Simulation summary

Task: estimate the SevenNet-l3i5 (machine-learned potential) result for NiAlGe (F-43m) (under uniaxial strain of +2.4% in the [110] direction).
Answer: lowest optical phonon at the zone centre (negative if imaginary) 183.7 cm⁻¹

Q: What does MACE-MPA-0 (machine-learned potential) give for CoPt5 (P4/mmm)?
A: The lowest optical phonon at the zone centre (negative if imaginary) is 53.86 cm⁻¹.

Q: What does PBEsol give for FrCu3S2 (P-3m1)?
A: The lowest optical phonon at the zone centre (negative if imaginary) is 50.90 cm⁻¹, the mean electronic relative permittivity is 5.354 and the long-wavelength refractive index (mean over directions) is 2.314.

Q: What does MACE-MPA-0 (machine-learned potential) give for AlInO3 (P6_3/mmc)?
A: The lowest optical phonon at the zone centre (negative if imaginary) is -178.7 cm⁻¹.

Task: estimate the r2SCAN+D3(BJ) result for PNO2Br6 (C2/m).
Answer: lowest optical phonon at the zone centre (negative if imaginary) -303.7 cm⁻¹

Q: What does r2SCAN+D3(BJ) give for K2YBiS4 (P2/m)?
A: The lowest optical phonon at the zone centre (negative if imaginary) is 58.04 cm⁻¹, the mean electronic relative permittivity is 5.509 and the long-wavelength refractive index (mean over directions) is 2.347.

Task: estimate the PBEsol result for Ag5Pb (R32).
Answer: lowest optical phonon at the zone centre (negative if imaginary) 53.42 cm⁻¹

Q: What does r2SCAN give for WMoIrCo (Pmmm) (in the WMoIrPt lattice)?
A: The lowest optical phonon at the zone centre (negative if imaginary) is 91.33 cm⁻¹.

Q: What does HSE06 give for ThTlInF6 (P-6) (+3% biaxial strain in the (0001) plane)?
A: The lowest optical phonon at the zone centre (negative if imaginary) is -34.35 cm⁻¹.

Task: estimate the PBEsol result for GeP2 (Pa-3).
Answer: lowest optical phonon at the zone centre (negative if imaginary) 85.59 cm⁻¹

Task: estimate the r2SCAN result for CrSn4 (Im-3m) (in the CrAl4 lattice).
Answer: lowest optical phonon at the zone centre (negative if imaginary) -69.46 cm⁻¹

Task: estimate the HSE06 result for CsHS (P2_1/m).
Answer: lowest optical phonon at the zone centre (negative if imaginary) 26.32 cm⁻¹

Q: What does SevenNet-0 (machine-learned potential) give for Sr3GeO4 (Amm2)?
A: The lowest optical phonon at the zone centre (negative if imaginary) is -314.1 cm⁻¹.

Q: What does PET-OMAD-S (machine-learned potential) give for B11 TiCu?
A: The lowest optical phonon at the zone centre (negative if imaginary) is 175.9 cm⁻¹.

Q: What does SOGGA11 give for NiGaP (F-43m)?
A: The lowest optical phonon at the zone centre (negative if imaginary) is 191.7 cm⁻¹.

Q: What does N12 give for Ti2CuGe (P4/mmm)?
A: The lowest optical phonon at the zone centre (negative if imaginary) is 126.6 cm⁻¹.